Y2Ir3GaSi4 in P-4m2 / HSE12s / average DOS within approximately ±0.4 eV of the Fermi level: 0.385 states/eV per atom
ordered GaSi0.5Ge0.5O3 in P31m / HSE06+BSE / refractive index at λ = 589 nm from the Bethe–Salpeter equation: 1.931
Ni12 P5 in P-1 / DFT-r2SCAN / average DOS within approximately ±0.4 eV of the Fermi level: 0.534 states/eV per atom
Cu1 In1 Se4 Sn1 in I-4 / DFT-HSE06 / cell volume per atom: 26.9 Å³ per atom
Co7P4 in P-6m2 / DFT (LDA) / average DOS within approximately ±0.4 eV of the Fermi level: 1.026 states/eV per atom / spin polarization near the Fermi level: -22.77 % / largest local magnetic moment (spin contribution): 0.661 μ_B
Al1 Ge3 Pt4 Sr2 in P-4m2, point defect In(Ge) (4-fold site), 1 in every 12 substituted / DFT (LDA) / average DOS within approximately ±0.4 eV of the Fermi level: 0.537 states/eV per atom
Cu1 Ga4 Pt3 Y2 in C222 / DFT-r2SCAN / average DOS within approximately ±0.4 eV of the Fermi level: 0.496 states/eV per atom
N2 Sc1 Y1(10-10) surface in R-3m, d_slab = 3.8 Å / PET-MAD-S 1.6+D3(BJ) (machine-learned potential) / surface energy γ: 2.23 J m⁻²
ordered AlP0.75As0.25 in Amm2, neutral point defect V(As), 32-atom host supercell / v2-sregTM / net spin magnetic moment per cell: 0.999 μ_B / largest local magnetic moment (spin contribution): 0.063 μ_B
Pd1 Ta4 V4 in Cm / DFT-r2SCAN / cell volume per atom: 15.6 Å³ per atom
zinc metagermanate ilmenite, point defect Te(Zn), 1 in every 8 substituted / PET-MAD-S 1.6 (machine-learned potential) / substitution energy: 6.22 eV
3R-MoS2 in R3m, Bi substituting for Mo, 1 in 12 / HSE06+D3(BJ) / calculated E_gap (HOMO-LUMO): 0.161 eV / net spin magnetic moment per cell: 1 μ_B / largest local magnetic moment (spin contribution): 0.283 μ_B